DFT results

[r2SCAN-D4//ωB97X-D3(BJ)] gas-phase dissociative ionization e⁻ + Hf(vinyl)Cl3 → Hf(vinyl)Cl2⁺ + Cl + 2 e⁻ (remark: not checked against measurements): Eth (thermochemical, 0 K) = 12.18 eV